Simulation summary

Formula  Space group  System  Theory  Remark  Result
SbOCl2⁻ + Cl dissociation channel of electron attachment to an isolated SbOCl3 molecule  -  -  r2SCAN-D4//ωB97X-D3(BJ)  not checked against measurements  minimum energy thermochemically required for the reaction at 0 K -1.36 eV
reaction IrO2H(g) → Ir(O)H(g) + O(g)  -  -  ωB97M-V//ωB97X-D3(BJ)  not checked against measurements; unsure, as CCSD(T) disagrees  bond cleavage energy at 0 K 5.66 eV
WSi2  I4/mmm  B interstitial migration, along [001], the fastest diffusion direction, p(B2H6) = p(H2) = 1 bar, assuming a dilute solution and no compound formation  r2SCAN+rVV10 + harmonic transition-state theory on rescaled r2SCAN geometries and vibrations  not checked against measurements  base-10 logarithm of the permeability in atoms per meter per second at 100 °C -35.4; base-10 logarithm of the permeability in atoms per meter per second at 400 °C -7.2; base-10 logarithm of the permeability in atoms per meter per second at 800 °C 6.0
the reaction CH2CH(CH2)O* → CH2CH(CH)O* + H* on Mo(111)  -  -  rev-vdW-DF2  this method missed its lab check  activation barrier relative to the adsorbed reactant 0.70 eV
gas-phase reaction [ScEt3]2 → 2 ScEt3  -  -  a collision-limit estimate on CCSD(T)//PBE0-D3(BJ)  not checked against measurements  log10 of the upper-bound first-order rate constant (s⁻¹) in the high-pressure limit at 200 °C -3.6; log10 of the upper-bound first-order rate constant (s⁻¹) in the high-pressure limit at 300 °C 0.5; log10 of the upper-bound first-order rate constant (s⁻¹) in the high-pressure limit at 400 °C 3.3
4H-SiC  -  complex formed by Ti at the Si position and the Si vacancy, 4H polytype, charge -2, spin 1, on the hexagonal site of Si and the quasi-cubic site of Si, about Cs symmetry, nucleus: Si with 4 C at 1.83 to 1.91 Å, 1.83 Å from the atom with the most spin, mean of 2 alike, the 2nd highest in isotropic coupling's size of 3 such  r2SCAN on HSE06 geometries  -  site spin magnetisation (Voronoi-cell integration) 0.005 electrons
hydroxylated α-Al2O3(0001) slab bearing 15.3 bridging OH per square nanometer of surface  -  band of the O-H stretch of weakly hydrogen-bonded OH bonded to two Al (2 modes per cell) at the reacting site after the step O-H* + SiMe3(NMe2) → O-SiMe3* + HNMe2, supercell cross-section 1.4 nm²  r2SCAN+rVV10  the product may have lower forms  avg. bond length (stretching bonds) 0.956 Å; Cartesian interatomic force constant along the bond 50.7 eV/Å²; hydrogen-bonded H···C separation 2.24 Å
hydroxylated (0001) surface of wurtzite ZnO with 5.6 bridging OH groups per nm²  -  reaction O-H* + Hf(NMe2)4 → O-Hf(NMe2)3* + HNMe2 (Hf(NMe2)4 = tetrakis(dimethylamido)hafnium), simulation cell cross-section 1.08 nm²  optB88-vdW//r2SCAN+rVV10  r2SCAN+rVV10 missed its lab check on barriers; crowded by its periodic images; includes a rearrangement of the surface; the polar slab has an unscreened field  ΔE‡ (from the adsorbed state) 0.39 eV